Calculated properties

α-cristobalite SiO2(101) with 4.9 single silanols per nm², etch step (*O)3Si(NH2) + HF(g) + H2O(g) → (*O)3SiF + H2O(g) + NH3(g) (HF replacing NH2, with H2O as the proton's relay), 1.63 nm² cell by transition-state theory on HSE06-D3(BJ)//r2SCAN+rVV10 (remark: r2SCAN+rVV10 missed its lab check on barriers; a higher saddle may lie on the way; a proton is already shared or passed in the adsorbed state; other bonds change too; the products lie above the transition state) -> log₁₀ of the surface reaction rate constant k (s⁻¹) from the adsorbed state at 25 °C -2.9, log₁₀ of the surface reaction rate constant k (s⁻¹) from the adsorbed state at 250 °C 3.6, log₁₀ of the surface reaction rate constant k (s⁻¹) from the adsorbed state at 600 °C 7.0